Task: estimate the HISS result for C on O's site with added F near the interface of amorphous SiO2 on amorphous InGaZnO4 (model 2) (4.0 Å into the amorphous InGaZnO4 from interface 1) (remark: one site in one model; includes a wider rearrangement of the stack; not checked against measurements).
Answer: binding energy of F relative to a free F atom (positive if bound), charge state +1 before and after binding 6.34 eV and energy required to remove the F atom to a free atom, with the Fermi level at the CBM of amorphous InGaZnO4 4.80 eV

Q: What does BEEF-vdW on rev-vdW-DF2 geometries give for an ordered monolayer of the thiol C8H18S (R-SH → RS* + ½ H2, R = octyl) on (0001) face of bare ruthenium (Γ = 5.29 molecules nm⁻², 1/cell) (remark: this kind of calculation missed its lab check; such changes were mostly too negative)?
A: The overlayer-induced change in work function ΔW is -2.26 eV.

Task: estimate the B2GP-PLYP-D3(BJ)//ωB97X-D3(BJ) result for gaseous NF2Br (name: bromodifluoroamine).
Answer: vertical ionisation energy (VIE) 11.51 eV

Task: estimate the RPBE result for H at the Σ7 (321)[-111] symmetric tilt grain boundary in bcc Mo (one solute atom per 0.93 nm²) (remark: the same calculation in r2SCAN missed its lab check).
Answer: E_seg,min (from a bulk Mo interstitial site, negative if bound) -0.76 eV

Q: What does HSE06 (partly with r2SCAN force constants) + T-matrix and Boltzmann transport give for chromium substituting for silicon in 3C-SiC [F-43m] (neutral defect with 2 unpaired electrons, concentration 1 × 10²⁰ cm⁻³) (remark: the same calculation in r2SCAN missed its lab check; leaves out scattering by the defect's spin or reorientation; may not be converged in the phonon mesh; from a small supercell, whose images affect the defect strongly)?
A: The suppression of the phonon thermal conductivity at 300 K is 45 % and the 300 K thermal resistivity rise due to defects is 1.5 m K/kW.

Task: estimate the HSE06 + Boltzmann transport with a constant mean free path result for LaCuGe2 [Cmcm] (relaxed using the r2SCAN functional, c the shortest axis and b the longest) (remark: the same calculation in r2SCAN missed its lab check; the mean Hall coefficient's sign depends on the scattering that is assumed; so anisotropic that a polycrystal's value can lie far from the mean).
Answer: Hall carrier concentration n_H at 295 K (from the magnitude of the mean R_H) 8.42 ×10²² cm⁻³ and μ_Hall/ℓ (T = 295 K, MFP ℓ in nm) 0.285 cm²/Vs

Q: What does PBE0-D3(BJ)//ωB97X-D3(BJ) give for the gas-phase dissociative electron attachment e⁻ + SeEtF → SeEt + F⁻ (remark: not checked against measurements)?
A: The E_th (thermochemical, 0 K) is 0.18 eV.

Q: What does ωB97M-V//ωB97X-D3(BJ) give for gaseous Ta(NtBu)F2 (name: (tert-butylimido)difluorotantalum)?
A: The Ta 5d weight in the excess-electron MO of the relaxed anion is 52 %, the Ta 6s weight in the excess-electron MO of the relaxed anion is 46 % and the rms radius of the anion orbital holding the extra electron after geometry relaxation is 1.9 angstrom.

Task: estimate the r2SCAN on r2SCAN+rVV10 geometries result for adsorbed atomic H on Ir(111)-(2×2)-O (θ = 1/4, fcc sites) (adsorbed at an areal density of 0.98/nm²).
Answer: adsorbate-modified work function 5.77 eV

Task: estimate the r2SCAN result for an O atom (bonded to 4 In at 2.16 to 2.30 Å) in In2O3 with an amorphous structure (defect-free quenched configuration #1) (remark: such values missed their lab check; a learned potential made the glass; the sign means little, as η is near 1).
Answer: ¹⁷O quadrupole coupling C_Q (eQV_zz/h) 1.42 MHz and electric-field-gradient (EFG) asymmetry η 0.92

Task: estimate the B2GP-PLYP-D3(BJ)//ωB97X-D3(BJ) result for the gas-phase dissociative electron attachment e⁻ + HfF4(CO) → HfF4⁻ + CO (remark: not checked against measurements).
Answer: E_th (thermochemical, 0 K) -0.06 eV

Q: What does r2SCAN+rVV10 give for the reaction In* + 3 F* + 3 Si(CH3)3(OCH3)(g) → In vacancy + In(OCH3)3(g) + 3 SiF(CH3)3(g) at a top In atom (originally bonded to 6 F) on (01-12) surface of InF3 (in-plane supercell area: 1.17 nm2) (remark: this method missed its lab check on which materials etch)?
A: The overall reaction energy per removed atom is 4.50 eV.

Q: What does transition-state theory on HSE06-D3(BJ)//r2SCAN+rVV10 with a CCSD(T) cluster correction give for the etch step (*O)2GeF2 + HCl(g) → (*O)GeClF2 + *OH (HCl breaking the Ge-O back bond; once the site has reacted with 1 HF; Ge in place of the reacting Si atom) on α-cristobalite SiO2(101) slab terminated by 4.9 single Si–OH groups per nm² of surface (lateral cell size: 1.63 nm²) (remark: r2SCAN+rVV10 missed its lab check on barriers)?
A: The log₁₀[r(1 Torr, 25 °C)/s⁻¹] for reaction from the gas phase (r per free site) is -13.1, the log₁₀[r(1 Torr, 250 °C)/s⁻¹] for reaction from the gas phase (r per free site) is -6.5, the log₁₀[r(1 Torr, 600 °C)/s⁻¹] for reaction from the gas phase (r per free site) is -2.9, the log₁₀ of the surface reaction rate constant k (s⁻¹) from the adsorbed state at 25 °C is -8.6, the log₁₀ of the surface reaction rate constant k (s⁻¹) from the adsorbed state at 250 °C is 0.3 and the log₁₀ of the surface reaction rate constant k (s⁻¹) from the adsorbed state at 600 °C is 5.0.

Q: What does LAK on r2SCAN geometries give for an O atom (bonded to 2 In and 1 Ga; to 3 In and 1 Ga without the defect; 3.88 Å from the defect) at interstitial H (charge -1; as a hydroxyl; nearest metals Zn at 2.4 Å, Zn at 2.5 Å, Ga at 2.5 Å, Zn at 2.8 Å and In at 3.1 Å) in amorphous In-Ga-Zn oxide (In:Ga:Zn = 1:3:2) (remark: such values missed their lab check; a learned potential made the glass; metals trap two of the electrons, and in HSE06 such forms are almost never as stable as charge +1; includes a lasting rearrangement of the glass)?
A: The ¹⁷O quadrupole coupling C_Q (eQV_zz/h) is 2.62 MHz.

Task: estimate the r2SCAN result for a MoSi2(112) slab [I4/mmm] (C11b structure, 15.7 Å slab, Si-terminated on both sides, cleaved at the 0.67 Å interlayer spacing, relaxed in a 1×1 cell, Mo atom 0.78 Å below the topmost atom).
Answer: outward displacement from the ideal bulk position -0.08 angstrom, displacement parallel to the surface from the ideal bulk site 0.07 angstrom, q_Bader 0.22 e and shortest Mo-Si interatomic distance 2.488 angstrom

Q: What does PBEsol on HSE06 geometries give for germanium substituting for nitrogen in beta-Si3N4 (charge +2, spin 1/2, on the N site with 3 Si at a mean 1.73 Å, about C1 symmetry, nucleus: Ge with 1 N at 2.07 Å and 3 Si at 2.23 to 2.35 Å, part of the defect and with the most spin) (remark: this charge is never the stable one)?
A: The nuclear quadrupole coupling constant C_Q of ⁷³Ge is 155 MHz and the integrated spin magnetization in the atom's Voronoi volume is 0.301 electrons.